Pt on W's site in amorphous W2N (mean over sites) was studied in r2SCAN (remark: not checked against measurements; a learned potential made the glass; some hops end in hardly any well; some hops differ from the host atom's; sites were chosen for an easy hop of the host's atom), where its activation energy of the vacancy hop relative to W's own (barrier difference less binding) equals -0.87 eV.